At the DFT-PBEsol level, rocksalt niobium(IV) carbide [Fm-3m, cubic] shows a density of states within about 0.2 eV of the Fermi energy of 0.362 states/eV per atom and a mean Fermi velocity ⟨v<sub>F</sub>⟩ of 8.191 10⁵ m/s.